First-principles data

Mo₂AlW₃N₆ [Cm], v_Mo× (site 2 of 2), relative to the pure elements, supercell of 36 atoms; DFT-r2SCAN (remark: doubtful: it includes the strain energy of another functional's geometry); formation enthalpy -0.01 eV
GaInAsP [Pmm2], v_Ga× (site 2 of 3), relative to the pure elements, supercell of 24 atoms; revPBE (remark: doubtful: it includes the strain energy of another functional's geometry); formation enthalpy 3.28 eV
Ga₂Ca [P6₃/mmc], v_Ga×, 24-atom host supercell, Ga-rich regime; DFT-PBE; formation enthalpy 1.57 eV
cubic InAgCs₂Cl₆, v_Cl×, relative to the pure elements, supercell of 30 atoms; DFT-PBE (remark: doubtful: it includes the strain energy of another functional's geometry); formation enthalpy 2.28 eV